| Crystal | Functional | Remark | Minimum energy thermochemically required for the reaction at 0 K [eV] |
|---|---|---|---|
| gas-phase ion-pair formation e⁻ + TiCp2Me → TiCpMe⁺ + Cp⁻ + e⁻ | r2SCAN-D4//ωB97X-D3(BJ) | not checked against measurements | 8.36 |
| e + BHBr2 → Br + BHBr+ + 2e (dissociative ionization, gas phase) | ωB97M-V//ωB97X-D3(BJ) | not checked against measurements | 11.75 |
| the gas-phase ion-pair formation e⁻ + MoO2Cl(OH) → MoO2(OH)⁺ + Cl⁻ + e⁻ | CCSD(T)//ωB97X-D3(BJ) | not checked against measurements; some of this molecule's thresholds have a large triples correction | 9.65 |
| the gas-phase dissociative electron attachment e⁻ + GeMe2(OMe) → GeMe2⁻ + OCH3 | ωB97M-V//ωB97X-D3(BJ) | not checked against measurements | 2.10 |
| NH3⁺ + HfCl + 2e⁻ fragmentation channel of gas-phase HfCl(NH3) under electron impact | PBE0-D3(BJ)//ωB97X-D3(BJ) | not checked against measurements | 11.16 |
| the gas-phase dissociative ionization e⁻ + Mo(iPr)F5 → MoF5 + iPr⁺ + 2 e⁻ | B2GP-PLYP-D3(BJ)//ωB97X-D3(BJ) | not checked against measurements | 8.47 |
| CO⁺ + Ru(C2H4)(CO)2 + 2e⁻ fragmentation channel of gas-phase Ru(C2H4)(CO)3 under electron impact | PBE0-D3(BJ)//ωB97X-D3(BJ) | not checked against measurements | 15.67 |
| gas-phase negative ion formation via e⁻ + SeO2F → SeOF⁻ + O | PBE0-D3(BJ)//ωB97X-D3(BJ) | not checked against measurements | 0.81 |